Simulation summary

crystal  symmetry  case  method  result
RuIr2NiAl4 intermetallic  P4mm  (110) surface plane, d_slab = 8.4 Å  SOGGA  calculated band-gap energy 0.0 eV
Pt2PdZn4 intermetallic  I4/mmm  cadmium incorporated on the zinc sublattice (CdZn), 1 of 16 replaced  PET-MAD-S 1.6 (machine-learned potential)  energy of substitution 0.5 eV